Calculations on the (110) face of CoRh (space group P4mm, tetragonal) (slab thickness = 3.7 Å) with r²SCAN (remark: doubtful: it includes the strain energy of another functional's geometry) yield a surface energy of 2.24 J/m².
With r²SCAN, we obtain for the (100) face of AgV$_2$O$_6$ (space group P-1, triclinic) (slab thickness = 13.8 Å) (remark: doubtful: it includes the strain energy of another functional's geometry) a surface energy of 0.49 J/m².